Simulation summary

| compound | space group | method | volume [Å³/atom] |
|---|---|---|---|
| BaYCuO3 | #62 | DFT (r2SCAN) | 17.5 |
| Y4TiF16 | #2 | r2SCAN+rVV10 | 13.3 |